DFT results

| Crystal | Symmetry | System | Theory | Remark | Result |
|---|---|---|---|---|---|
| ZrNi4In | F-43m | Co substituting for Ni, 1 in 16 | MACE-MPA-0 (machine-learned potential) | - | energy of substitution 0.36 eV |
| MgTaCu4 | F-43m | - | PBEsol | - | average DOS within approximately ±0.4 eV of the Fermi level 0.679 states/eV per atom |
| Sc3Ni8In | P3m1 | neutral Sc-site vacancy (VSc) (next to 12 Ni and 4 Sc), pure-element reservoirs, 36-atom supercell | PBEsol | - | formation enthalpy 2.76 eV |
| Cd2OS (010) surface | Cm | slab thickness = 3.9 Å | LDA | - | CBM depth below vacuum 4.40 eV |
| AlGeS3 | P-31m | - | mBJ | - | photon energy at which the absorption coefficient reaches 10 μm⁻¹ 3.276 eV; reflectance at 589 nm 19.73 %; optical constant n at 589 nm 2.598; 589 nm extinction coefficient 0.000; optical constant n at 193 nm 2.762; 193 nm extinction coefficient 1.499 |
| Mg2YCu2Ge2 (11-20) surface | R-3m | slab thickness = 10.5 Å | HSE06 | - | calculated E_gap 0.00 eV |
| Zr3Zn4In2 (010) surface | C2/m | slab thickness = 8.8 Å | SG4 | doubtful: it includes the strain energy of another functional's geometry | surface energy σ 1.64 J/m2 |
| SrH4O2I2 | C2/m | neutral H vacancy, 27-atom cell, from the pure elements | SCAN | doubtful: it includes the strain energy of another functional's geometry | formation enthalpy 2.68 eV |
| TaNbW2Co12 | Fmm2 | - | MACE-MPA-0 (machine-learned potential) | - | formation energy from the elements -0.08 eV atom⁻¹ |
| KAuSe (010) surface | Cmcm | slab thickness = 16.3 Å | HSEsol | - | calculated E_gap 2.76 eV |
| Ti2VMo2 (0001) surface | R-3m | slab thickness = 13.5 Å | HSEsol | - | calculated E_gap 0.00 eV |
| cubic magnesium dioxide | - | Sc replacing Mg (ScMg), substituted fraction x = 1/16 | mBJ | - | total magnetization of the cell 1 Bohr magnetons; maximum local spin moment 0.298 Bohr magnetons |
| Zr2InC | R-3m | Ag replacing In (AgIn), substituted fraction x = 1/7 | PBEsol | - | average DOS within approximately ±0.4 eV of the Fermi level 0.419 states/eV per atom |
| CaRuCuSi2 | - | (100) film, about 8 Å thick, with La for the outermost Ca | MGGAC | doubtful | average DOS within approximately ±0.2 eV of the Fermi level 0.439 states/eV per atom |
| Ba2LaNbO6 | C2/m | - | HSE06 | - | calculated E_gap 4.63 eV |
| Zr2VFe3 | P63/mmc | - | PBEsol | without LO-TO splitting | ω_max(Γ) 306 cm⁻¹ |